When O interstitial in amorphous In-Ga-Zn-O (In:Ga:Zn = 4:1:1) (at a site where it rests at charge 0 as a peroxide ion, with O bonded to In at 2.12 Å, In at 2.29 Å, and O bonded to Ga at 2.07 Å, In at 2.17 Å, In at 2.49 Å) is calculated with DD-PBE0 (remark: a learned potential made the glass; not checked against measurements, and a related check on crystals missed; a single hole may be bound too weakly; one site in one model; includes a lasting rearrangement of the glass), the effective correlation energy U is -0.57 eV.
We ran optB88-vdW//rev-vdW-DF2 on CH<sub>2</sub>NH/t-MoSi<sub>2</sub>(112) (Si-terminated) (remark: the same calculation in rev-vdW-DF2 missed its lab check) and found that its adsorption energy (negative if bound) is -1.76 eV and its formation energy (against CH4(g), NH3(g) and H2(g)) is 0.59 eV.
When wurtzite-structure AlN ((0001) film at +3% biaxial strain, single domain) is calculated with r2SCAN+rVV10 (remark: not checked against measurements), the piezoelectric constant e33 is 2.13 C/m², the piezoelectric constant e31 is -0.44 C/m², the piezoelectric constant e15 is -0.12 C/m² and the piezoelectric constant e31,f of a clamped film is -1.20 C/m².
We ran transition-state theory on rev-vdW-DF2//r2SCAN+rVV10 (no better than guessing on published processes) on the initial uptake of tetrakis(ethylmethylamido)hafnium after the inhibitor butanethiol (100 Pa; a layer with a one-molecule gap in each cell wherever it stays) on bare Cu(111) versus amorphous SiO2 with 4.1 OH per nm² (precursor at 10 Pa) (remark: this method missed its lab check on sticking probabilities; first steps on ideal surfaces, not a film's selectivity; one patch of a glass that a learned potential made; the limits are for a further step that takes 1 s or no time; the slab has a lower form; this approach missed its lab check on selectivity; uptake on Cu(111) may be too high; uptake on SiO2 may be too high) and found that its lower limit of log10 of the uptake rate on Cu(111) over that on SiO2 (150 °C) is -29.4, its lower limit of log10 of the uptake rate on Cu(111) over that on SiO2 (250 °C) is -25.4, its upper limit of log10 of the uptake rate on Cu(111) over that on SiO2 (150 °C) is -27.1 and its upper limit of log10 of the uptake rate on Cu(111) over that on SiO2 (250 °C) is -23.5.
We ran r2SCAN+rVV10 on Zr adatom defect on a suspended 1T-ZrSe<sub>2</sub> monolayer (remark: depends on the cell's size; not checked against measurements) and found that its binding energy of the free neutral atom to the sheet (positive if bound) is 5.27 eV.
When the gas-phase reaction cyclo[CH2CH2CH2CH2CHCH] → cyclo[CCHCH2CH2CH2CH] + H2 is calculated with ωB97M-V//PBE0-D3(BJ) (remark: not checked against measurements), the reaction enthalpy at 298 K is 298.0 kJ/mol.
When the reaction Mo(CO)6 → Mo(CO)6* (between the inhibitors) at a full inhibitor layer of trimethylamine (bound by NMe3 → C3H8N* + ½ H2; 3.3 per nm²) on bare Mo(110) (1.54 nm² cell, gas at 10 Pa) is calculated with transition-state theory on r2SCAN+rVV10 (remark: not checked against measurements; from a constrained structure, not a true saddle; the top may be a constrained point on the way into the layer; with estimated vibrations), the log10 of the net rate per site in s⁻¹, ignoring competing reactions (150 °C) is 4.1, the log10 of the net rate per site in s⁻¹, ignoring competing reactions (250 °C) is 3.6 and the log10 of the net rate per site in s⁻¹, ignoring competing reactions (350 °C) is 2.9.
We ran hybrid DFT (HSE06) on monoclinic (P21/c) Hf0.75Zr0.25O2 with Al on 12.5% of the cation sites and compensating vacancies on 3.12% of the O sites (stress-free, one quasi-random Hf21Zr7Al4O62 cell) and found that its mean static permittivity (at fixed strain) is 17.4, its lowest principal static permittivity (at fixed strain) is 14.7, its middle principal static permittivity (at fixed strain) is 18.0 and its highest principal static permittivity (at fixed strain) is 19.5.
We ran rev-vdW-DF2 on TiBr<sub>4</sub> adsorbed on the Cl-precovered Si-terminated C54-TiSi<sub>2</sub>(111) surface (10.3 Cl/nm²) (1.36 nm² cell) (remark: the surface itself rearranges; the layer rearranges into a lower form than its reference; it may split as it lands; the layer has a lower arrangement that the search missed; may include a further rebuilding of the surface) and found that its Ti-Br bond length within the adsorbate is 2.33 Å.
We ran r2SCAN + a Boltzmann size-effect model on NiSi (Pmmn) ((010) top surface, current along [100], single crystal with fully diffuse surfaces, with the a axis shorter than b) (remark: not checked against measurements; its bulk resistivity comes from a calculation that missed its lab check) and found that its square-wire resistivity at 295 K (5 nm wide) is 35.5 μΩ cm, its square-wire resistivity at 295 K (10 nm wide) is 23.8 μΩ cm and its square-wire resistivity at 295 K (20 nm wide) is 17.4 μΩ cm.
When an O atom (bonded to 4 In; 2.77 Å from the defect) at an O vacancy (charge +2; the missing O was bonded to 3 In; nearest metals In at 2.5 Å, In at 2.7 Å, In at 2.8 Å, In at 2.9 Å and In at 3.6 Å) in amorphous In2O3 is calculated with DFT (r2SCAN) (remark: such values missed their lab check; a learned potential made the glass), the quadrupole coupling C_Q of ¹⁷O is 2.53 MHz and the field-gradient asymmetry η is 0.27.
We ran ωB97M-V/SMD//B3LYP-D4 on the aqueous cleavage of the Si-N bond of Si(NHSiH3)(NH2)2-NHSiH3 (a cluster model of silicon nitride) by water (helped by H3PO4) (3 further explicit waters, etchant at 1 mol/L, associative path) (remark: this method missed its lab check; probably overstates the barrier, as another protonated group would leave first; ωB97M-V's Si-N barriers are far below those from measured etch rates) and found that its gas-phase electronic part of the Gibbs energy barrier at 25 °C is 148.5 kJ/mol, its continuum solvation part of the Gibbs energy barrier at 25 °C is -126.6 kJ/mol, its zero-point part of the Gibbs energy barrier at 25 °C is 7.5 kJ/mol, its thermal enthalpy part of the Gibbs energy barrier at 25 °C is -3.3 kJ/mol and its entropic (-TΔS) part of the Gibbs energy barrier at 25 °C is 9.0 kJ/mol.
When the reaction Ti(NMe2)4 → Ti(NMe2)3* + NMe2* (Ti(NMe2)4 = tetrakis(dimethylamido)titanium) on bare (0001) face of ruthenium (1.01 nm² cell) is calculated with RPBE//r2SCAN+rVV10 (remark: not checked against measurements), the reaction energy (from the separated reactants to the adsorbed products) is 0.91 eV.
We ran DFT-PBEsol on polar Pca2₁ HfO<sub>2</sub> containing Sr on 6.25% of cation sites together with compensating O-site vacancies on 3.12% of O sites (stress-free, one quasi-random Hf30Sr2O62 cell) (remark: not checked against measurements) and found that its Hill bulk modulus is 197 GPa and its Hill shear modulus is 97 GPa.
When the ligand dissociation step on Ir(211) (SiHOC(CF<sub>3</sub>)(CHC(CF<sub>3</sub>)(O))* → hfac* + SiH*) (hfac: hexafluoroacetylacetonate) is calculated with harmonic transition-state theory on RPBE//rev-vdW-DF2, the log10 of the forward rate constant in s⁻¹ (200 °C) is 8.0, the log10 of the forward rate constant in s⁻¹ (300 °C) is 8.8, the log10 of the forward rate constant in s⁻¹ (400 °C) is 9.4 and the log10 of the backward rate constant in s⁻¹ (300 °C, per site at unit coverages) is 0.1.
When Ba<sub>3</sub>Pb<sub>5</sub> (Cmcm, no. 63) (r2SCAN structure, axes b < a < c) is calculated with r2SCAN + spin-orbit coupling, the mean Fermi velocity is 2.73 ×10⁵ m/s.
We ran r2SCAN + a Boltzmann-Landauer line model on a polycrystalline C11b WSi2 interconnect line with a 1 nm nonconducting liner (trench twice as deep as wide, 295 K, diffuse walls, no grain boundaries) (remark: not checked against measurements; some of the line model's inputs missed their lab checks) and found that its resistance per length (12 nm wide trench) is 2100 Ω/μm.
We ran DFT-PBEsol on La-doped wurtzite AlN with La on 8.33% of cation sites ((0001) film at +1% biaxial strain, one quasi-random Al44La4N48 cell) (remark: the same calculation in r2SCAN+rVV10 missed its lab check) and found that its optical permittivity perpendicular to c is 5.12 and its optical permittivity along c is 5.28.
We ran transition-state theory on RPBE//r2SCAN+rVV10 on the reaction GeH4(g) → GeH3* + H* (dissociative adsorption) at neighbouring atoms of two dimers in one row (bare Ge and bare Ge) on unpassivated, adsorbate-free Ge(001) surface, 2×1 (2.56 nm² cell) (remark: r2SCAN+rVV10 missed its lab check on barriers) and found that its log10 of the rate of crossing the barrier in s⁻¹ (from the gas at 1 Torr, per free site, 300 °C) is -3.3, its log10 of the rate of crossing the barrier in s⁻¹ (from the gas at 1 Torr, per free site, 400 °C) is -2.4 and its log10 of the rate of crossing the barrier in s⁻¹ (from the gas at 1 Torr, per free site, 500 °C) is -1.7.
We ran CCSD(T)//ωB97X-D3(BJ) on the gas-phase ion-pair formation e⁻ + GaBr3(CO) → GaBr3⁻ + CO⁺ + e⁻ (remark: not checked against measurements) and found that its thermochemical threshold energy at 0 K is 12.26 eV.
We ran DD-r2SCAN on the Vac<sub>Zr</sub> defect in ordered Hf<sub>0.5</sub>Zr<sub>0.5</sub>O<sub>2</sub> (Pc, no. 7) (net spin 0 μB at charge -2 and 1 μB at charge -3, in a metastable form at charge -2) (remark: a lower electronic state was found; one charge is never the lowest (negative U); the host also self-traps holes; from an extrapolated curve; such barriers missed their lab check, and real ones can be far lower) and found that its Marcus capture barrier (hole capture at charge -3) is 0.19 eV.
We ran hybrid DFT (HSE06) on P on W's site in WO3 (P21/c) (with the pure elements as reservoirs) (remark: a hybrid suits this metal reservoir poorly; not checked against measurements) and found that its formation energy with Fermi level in mid gap is 3.19 eV, its most stable charge with Fermi level in mid gap is 2 e, its formation energy with Fermi level at valence band top (charge +3) is -0.87 eV, its formation energy with Fermi level at valence band top (charge +2) is 0.08 eV, its formation energy with Fermi level at valence band top (charge +1) is 1.83 eV and its formation energy with Fermi level at valence band top (charge -1) is 5.34 eV.
When the reaction [C4H9S]* + Hf(NMe2)4 → NMe2* + [C4H9S]Hf(NMe2)3 (Hf(NMe2)4 = tetrakis(dimethylamido)hafnium) at a full inhibitor layer of butanethiol (bound by BuSH + OH* → C4H9S* + H2O; 5.7 per nm²), less one molecule per cell, on (0001) surface of wurtzite CoO bearing 5.7 bridging OH groups per square nanometre, representing cobalt native oxide (1.40 nm² cell) is calculated with optB88-vdW//r2SCAN+rVV10 (remark: not checked against measurements; from a constrained structure, not a true saddle; this method nearly closes the oxide's gap), the transition-state energy (relative to the separated reactants) is 4.06 eV and the activation barrier (from the adsorbed state) is 4.83 eV.
We ran DD-RSH-CAM on the Rh<sub>Sn</sub> defect in rutile tin(IV) oxide (remark: the carriers may be the host's own; a charge may not be stable; a further charge may be stable) and found that its highest stable charge is 2 e.